| compound | symmetry | functional | small-sphere absorption in water over the 400–700 nm range [μm²/μm³] | small-sphere absorption in water over the 700–1350 nm range [μm²/μm³] |
|---|---|---|---|---|
| Ga8RuY2 | P4/mmm, No. 123 | r²SCAN | 12 | 4.0 |
| Bi2Sn3AgCa3 | P-62m, No. 189 | r2SCAN+rVV10 | 13 | 9.2 |
| AcRu2B2 | Fddd | r²SCAN | 13 | 5.4 |
| InPd2Mg2 | P4/mbm, No. 127 | r²SCAN | 23 | 2.8 |
| GaPt3Ca2Si4 | P-4m2, No. 115 | r²SCAN | 22 | 6.1 |
| LaGe5 | Immm, No. 71 | r²SCAN | 9.9 | 3.5 |
| Zn2NbZr3 | P4/mmm, No. 123 | r²SCAN | 13 | 5.4 |
| Ir7Nb | Fm-3m, No. 225 | r²SCAN | 7.7 | 2.7 |
| InRu2Nb2 | Cmcm, No. 63 | r²SCAN | 7.9 | 2.9 |
| Ir4HfY2Ge3 | P-4m2, No. 115 | r²SCAN | 12 | 6.4 |
| Ti2ZnN | P63/mmc | r²SCAN | 15 | 5.0 |
| ScZrNiCu | F-43m | r²SCAN | 19 | 9.1 |
| SnIr5Ca2Si2 | P4/mbm, No. 127 | r²SCAN | 20 | 4.6 |
| AuPd7As2 | I4/mmm, No. 139 | r²SCAN | 19 | 5.9 |
| La3Pd3Ge | Imm2 | r²SCAN | 20 | 5.0 |
| Ir2Hf2Y | I4/mmm, No. 139 | r²SCAN | 15 | 6.4 |
| Y3CBiN | P-3m1 | r²SCAN | 23 | 7.3 |
| AgLaSbO | P4/nmm, No. 129 | r²SCAN | 6.0 | 19 |
| Rh3SrSi7 | R-3c, No. 167 | r²SCAN | 9.2 | 3.8 |
| CuZr5Ge3 | P63/mcm, No. 193 | r²SCAN | 14 | 5.8 |
| CuLa2N | Cmcm, No. 63 | r²SCAN | 19 | 9.9 |
| Sc2SiS | Cmcm | r²SCAN | 18 | 9.3 |
| Sn2Au3Yb2 | R-3m, No. 166 | r²SCAN | 17 | 4.8 |
| RhTe5 | Cmmm, No. 65 | r2SCAN+rVV10 | 16 | 2.7 |
| Ga2ZrMg | P4/mmm, No. 123 | r²SCAN | 11 | 6.2 |
| Ni9SiSb2 | P4/mmm, No. 123 | r²SCAN | 20 | 3.0 |
| AlBe4Np2Si3 | P-4m2, No. 115 | r²SCAN | 12 | 5.3 |
| Cu3Ni | Pnma, No. 62 | r²SCAN | 18 | 4.0 |
| Ti2S | Pnnm, No. 58 | r²SCAN | 14 | 4.7 |
| Ga4PtRh | P4/mmm, No. 123 | r²SCAN | 28 | 2.0 |
| GaLa4SiN | Cmcm, No. 63 | r²SCAN | 18 | 6.4 |
| AlGa6Zr | Cmmm, No. 65 | r²SCAN | 7.4 | 2.5 |